Calculated properties

Within r2SCAN+rVV10 with HSE06 band edges, cubic MgAu (110) on top of cubic CrN (100) (remark: this method failed a lab check: a barrier's change between two metals on one substrate) is found to have an electron injection barrier of 0.63 eV and a hole injection barrier of 0.98 eV.

crystalline ZrC deposited on a-HfSiO4, with 4.5 O/nm² at the interface was studied in r2SCAN with HSE06 band edges (remark: a learned potential made the glass; doubtful), where its hole injection barrier equals 4.851 eV.

Within r2SCAN with HSE06 band edges, IrSn2/SiGe (100) (remark: this method failed its lab check) is found to have an electron injection barrier of 0.84 eV and a hole injection barrier of 0.19 eV.

Within r2SCAN+rVV10, the trigonal GeO2 (10-10)/1L MoSe2 interface (remark: this method missed its lab check) is found to have an out-of-plane ε_∞ of the film of 3.00.

Within r2SCAN with HSE06 band edges, PtRu on amorphous HfO2 (remark: a learned potential made the glass; doubtful) is found to have a hole injection barrier of 3.102 eV.

I-42m Zr3GeO8(101) on P31c Si3N4(10-10) was studied in r2SCAN+rVV10 with HSE06 band edges, where its valence band offset ΔE_v (positive if lower in the substrate) equals -1.77 eV and its conduction band offset ΔE_c (positive if lower in the substrate) equals -2.19 eV.

Within r2SCAN+rVV10, P63/mmc Sm(0001) on P63/mmc Pr(0001) is found to have an interface separation energy of 1.95 J/m², a minimum distance across the interface d_min of 3.56 Å and a contact potential difference Φ(film) − Φ(substrate) of -0.04 eV.

the cubic GeTe (110)/orthorhombic InOF (101) interface was studied in r2SCAN+rVV10, where its interface separation energy equals 0.65 J/m², its minimum distance across the interface d_min equals 1.97 Å and its interfacial dipole equals -0.03 eV.